Calculated properties

In2 Li1 P1 S2 (I4̄m2, No. 119)
functional: DFT-PBEsol
θ_D^el: 269.1 K

Al2 Co3 Mo3 (R32, No. 155), under 8 GPa
functional: DFT-PBEsol
near-Fermi-level density of states (DOS, window half-width ≈ 0.2 eV): 0.830 states/eV per atom

Sc3NbN4 (Cmmm)
functional: SevenNet-0 (machine-learned potential)
E_f: -1.8 eV atom⁻¹

B1 Cd1 Mg2 N3 (P6₃/mmc, No. 194)
functional: GAM
remark: doubtful: the gap is so narrow that the bands may be crossed or inverted
calculated electronic band gap: 0.1 eV

Ga2 In1 (I4/mmm, No. 139), fixed InSn₂ cell
functional: HSEsol
remark: doubtful
near-Fermi-level density of states (DOS, window half-width ≈ 0.2 eV): 0.488 states/eV per atom
⟨v_F⟩: 9.779 10⁵ m/s

CsCl-type YIr
functional: hybrid DFT (HSE06)
remark: doubtful
calculated minimum direct band gap: 1.417 eV

In1 V2 (I4/mmm, No. 139), uniaxial [001] strain of +3%, laterally clamped
functional: r2SCAN+rVV10
basal-plane ρλ: 9.001 10⁻¹⁶ Ω m²
ρ × λ parallel to the c axis: 54.75 10⁻¹⁶ Ω m²
strain-induced change in total energy: 8.980 meV/atom
uniaxial stress (+ tensile, − compressive): 5.930 GPa

RbBaCO3F (P-6m2)
functional: vdW-DF3-opt2
remark: doubtful: the cell is unstable against strain in DFT
incompressibility: 42 GPa

Pt3 Ru1 (Pmmm, No. 47)
functional: DFT-PBEsol
θ_D^el: 346.4 K

Cd6S5Se (Pmm2)
functional: DFT-PBEsol
hole effective mass (harmonic mean over directions): 0.288 m_0
polycrystalline shear modulus in the Voigt-Reuss-Hill approximation: 17.26 GPa
VRH-averaged elastic modulus E: 47.22 GPa
ν_H: 0.368
isotropic aggregate V_P: 4.062 km/s

Co1 P2 Rh1 Y1 (I4̄m2, No. 119)
functional: PBEsol+SOC
remark: not the ground state
near-Fermi-level density of states (DOS, window half-width ≈ 0.2 eV): 0.553 states/eV per atom
maximum atom-resolved spin moment: 0.716 μ_B
largest orbital moment magnitude on any atom: 0.043 μ_B

VNi (P21/m), +1.6% uniaxial strain along [010]
functional: DFT (r2SCAN)
lattice constant a: 2.474 angstrom
unit-cell edge length b: 4.214 angstrom
cell parameter along the c axis: 4.508 angstrom
theoretical density: 7.759 g/cc
⟨d_NN⟩: 2.462 angstrom
shortest V nearest-neighbour distance: 2.462 angstrom

ZrVN2 (Pmma)
functional: HISS
net spin moment: 0.3 μB per atom

K1 O2 Tl1 (P6₃/mmc, No. 194)
functional: DFT-PBEsol
remark: doubtful
static relative permittivity: 13

Hf1 Zr2 (P6/mmm, No. 191), -1% equibiaxial strain in (0001)
functional: AM05
near-Fermi-level density of states (DOS, window half-width ≈ 0.2 eV): 0.735 states/eV per atom
⟨v_F⟩: 4.021 10⁵ m/s
strain-induced change in total energy: 3.521 meV/atom
⟨σ_∥⟩ (tension positive): -2.518 GPa

LiNbO3-type ZnTiO₃, uniaxial strain ε = -1.6% along [11̄00]
functional: DFT (r2SCAN)
lattice constant a: 5.030 angstrom
cell parameter along the c axis: 13.81 angstrom
theoretical density: 5.248 g/cc
⟨d_NN⟩: 1.882 angstrom
shortest O nearest-neighbour distance: 1.847 angstrom
distance from oxygen to the furthest atom in its first coordination sphere: 2.262 angstrom
measured: unstrained ZnTiO3 (LiNbO3 type, R3c): a = 5.095, c = 13.718 Å; unstrained ZnTiO3 (R-3): density 5.16 g/cm³